Simulation summary

According to r2SCAN+SOC, the (010) surface of La2PdZn in P21/m (9.2 Å film) (remark: doubtful: it includes the strain energy of another functional's geometry) has a surface formation energy of 0.9 J/m².
At the r2SCAN+D3(BJ) level, the (110) surface of TiRuPtAl in P4mm (11.1 Å film) shows a surface formation energy of 2.1 J/m².
At the PET-OMat-S (machine-learned potential) level, the (100) surface of Sr2MnO3Cl in P4/nmm (7.7 Å film) shows a surface formation energy of 0.6 J/m².
According to DFT-PBEsol, the (100) surface of LaPdAuSn2 in P4/nmm (9.2 Å film) has a surface formation energy of 1.0 J/m².